zinc-blende ZnS (space group F-43m), Cu substituting for Zn, charge -1, atom: S with 3 Zn at 2.30 Å and 1 Cu at 2.31 Å, 2.3 Å from the defect / PBEsol ΔSCF on r2SCAN geometries (remark: such values missed their lab check, which had only other elements) / S 2p core-level shift (CLS) referenced to the ideal bulk crystal: -0.65 eV